formula, symmetry, method, remark, energy of mixing from PbTe3 and GeTe3 in the P4/mmm structure [meV/atom]
tetragonal PbGe₃Te₁₂, I4/mmm, PET-MAD-S 1.6 (machine-learned potential), doubtful: the cell and its end members may not have kept one structure, 0.348